{"compound": "diamond cubic Si", "space_group": "Fd-3m, cubic", "system": "complex of N at a substitutional site and N at a substitutional site, charge 0, D3d symmetry, atom: the other of the defect's two N, with 3 Si as neighbours", "method": "r²SCAN", "single-atom spring constant k_max along the stiffest direction with all other atoms clamped [eV/Å²]": 19.5, "second-largest eigenvalue of the single-atom Hessian (all other atoms frozen) [eV/Å²]": 19.4, "lowest eigenvalue of the single-atom Hessian (all other atoms frozen) [eV/Å²]": 6.15}
{"compound": "α-quartz SiO2", "system": "complex of an O self-interstitial and a C atom occupying a Si lattice site, charge 0, C1 symmetry, atom: the defect's O, with 1 C and 1 O as neighbours", "method": "r²SCAN", "single-atom spring constant k_max along the stiffest direction with all other atoms clamped [eV/Å²]": 38.3, "second-largest eigenvalue of the single-atom Hessian (all other atoms frozen) [eV/Å²]": 30.5, "lowest eigenvalue of the single-atom Hessian (all other atoms frozen) [eV/Å²]": 8.50}
{"compound": "beta-Si3N4", "space_group": "P63/m, hexagonal", "system": "complex of a Ge atom occupying a Si lattice site and a C atom occupying a N lattice site, charge +1, C1 symmetry, atom: the defect's C, with 1 N, 2 Si and 1 Ge as neighbours", "method": "r²SCAN", "single-atom spring constant k_max along the stiffest direction with all other atoms clamped [eV/Å²]": 29.7, "second-largest eigenvalue of the single-atom Hessian (all other atoms frozen) [eV/Å²]": 28.6, "lowest eigenvalue of the single-atom Hessian (all other atoms frozen) [eV/Å²]": 13.9}
{"compound": "4H-SiC", "system": "complex of antisite Si on the C sublattice and a Mg atom occupying a Si lattice site, 4H polytype, charge 0, C3v symmetry, atom: the defect's Mg, with 4 C and 4 Si as neighbours", "method": "r²SCAN", "single-atom spring constant k_max along the stiffest direction with all other atoms clamped [eV/Å²]": 18.6, "second-largest eigenvalue of the single-atom Hessian (all other atoms frozen) [eV/Å²]": 18.0, "lowest eigenvalue of the single-atom Hessian (all other atoms frozen) [eV/Å²]": 15.5}
{"compound": "monoclinic ZrO2", "space_group": "P21/c, monoclinic", "system": "complex of a C atom occupying an O lattice site and an Al atom occupying a Zr lattice site, charge +3, at a 3-fold site of O, C1 symmetry, atom: the defect's Al, with 4 O and 1 C as neighbours", "method": "r²SCAN", "single-atom spring constant k_max along the stiffest direction with all other atoms clamped [eV/Å²]": 32.2, "second-largest eigenvalue of the single-atom Hessian (all other atoms frozen) [eV/Å²]": 20.1, "lowest eigenvalue of the single-atom Hessian (all other atoms frozen) [eV/Å²]": 15.7}
{"compound": "alpha-Al2O3", "system": "complex of a C atom occupying an Al lattice site and a C atom occupying an Al lattice site, charge -4, C1 symmetry, atom: the other of the defect's two C, with 1 C, 1 O and 1 Al as neighbours", "method": "r²SCAN", "single-atom spring constant k_max along the stiffest direction with all other atoms clamped [eV/Å²]": 90.1, "second-largest eigenvalue of the single-atom Hessian (all other atoms frozen) [eV/Å²]": 53.3, "lowest eigenvalue of the single-atom Hessian (all other atoms frozen) [eV/Å²]": 12.5}
{"compound": "HfZrO4", "space_group": "Pc, monoclinic", "system": "complex of the H interstitial and a C atom occupying an O lattice site, polar orthorhombic phase, Hf and Zr in alternate (001) planes, charge -1, at a 4-fold site of O, C1 symmetry, atom: the defect's C, with 1 H, 2 Hf, 2 Zr and 4 O as neighbours", "method": "r²SCAN", "single-atom spring constant k_max along the stiffest direction with all other atoms clamped [eV/Å²]": 46.1, "second-largest eigenvalue of the single-atom Hessian (all other atoms frozen) [eV/Å²]": 21.7, "lowest eigenvalue of the single-atom Hessian (all other atoms frozen) [eV/Å²]": 14.7}
{"compound": "monoclinic HfO2", "system": "complex of the N interstitial and the H interstitial, charge 0, C1 symmetry, atom: the defect's H, with 1 N and 3 Hf as neighbours", "method": "r²SCAN", "single-atom spring constant k_max along the stiffest direction with all other atoms clamped [eV/Å²]": 40.1, "second-largest eigenvalue of the single-atom Hessian (all other atoms frozen) [eV/Å²]": 7.25, "lowest eigenvalue of the single-atom Hessian (all other atoms frozen) [eV/Å²]": 3.48, "decrease in harmonic zero-point energy on replacing hydrogen with deuterium [meV]": 100}